First-principles data

## rutile HfO2 in P4_2/mnm, (100) facet, 12.0 Å thin film
DFT (PBEsol) results
surface energy σ: 1.42 J/m2

## low cristobalite (SiO2), (001) facet, 7.0 Å thin film
BKS (force field) results
surface energy σ: 3.12 J/m2
expt.: SiO2 (amorphous): mean surface energy = 0.26 J/m² (siloxane (Si-O-Si) surface)

## LiGaO2 in P4/mmm, (110) surface, 4.2 Å film
r2SCAN meta-GGA results
remark: doubtful: it includes the strain energy of another functional's geometry
surface energy σ: 0.59 J/m2

## rock salt PbSe, (110) facet, 6.4 Å thin film
RPBE results
remark: doubtful: it includes the strain energy of another functional's geometry
surface energy σ: 0.37 J/m2

## AlP in R-3m, (0001) facet, 6.6 Å thin film
PET-OMAD-S (machine-learned potential) results
surface energy σ: 0.86 J/m2

## ilmenite-type LiTaO3, (0001) facet, 14.5 Å thin film
SevenNet-0 (machine-learned potential) results
surface energy σ: 0.27 J/m2

## PtPdSi2 in Pmn2_1, (100) facet, 3.5 Å thin film
PET-MAD-S 1.6 (machine-learned potential) results
surface energy σ: 1.28 J/m2

## Cu2NiSn in Cmcm, (001) surface, 4.3 Å film
DFT (PBE) results
surface energy σ: 0.97 J/m2

## SnGeO4 in Cmmm, (100) surface, 6.5 Å film
vdW-DF-cx results
remark: doubtful: it includes the strain energy of another functional's geometry
surface energy σ: 1.14 J/m2

## Na2FeCdAs2 in P-4m2, (001) facet, 21.6 Å thin film
DFT (PBEsol) results
surface energy σ: 0.23 J/m2

## Rb4HCl3 in P4/mmm, (110) facet, 6.5 Å thin film
DFT (PBEsol) results
surface energy σ: 0.11 J/m2

## ThCr2Si2-type SrCo2P2 in I4/mmm, (101) facet, 7.1 Å thin film
WC results
remark: doubtful: it includes the strain energy of another functional's geometry
surface energy σ: 1.43 J/m2

## InPb4Te5 in I4/mmm, (100) facet, 9.0 Å thin film
AM05 results
remark: doubtful: it includes the strain energy of another functional's geometry
surface energy σ: 0.26 J/m2

## 3C-GaP, (110) facet, 15.4 Å thin film
PBE+D3(BJ) results
surface energy σ: 1.02 J/m2
expt.: surface energy = 1.9 J/m² (zinc-blende, (110) face)

## MnP-type NiSi in Pnma, (001) facet, 11.0 Å thin film
DFT (PBEsol) results
surface energy σ: 2.13 J/m2

## hcp Fe in P63/mmc, (10-10) surface, 17.0 Å film
DFT (PBE) results
remark: doubtful
surface energy σ: 3.27 J/m2
expt.: Fe (phase not stated): mean surface energy = 1.95 J/m² (solid-vapor surface)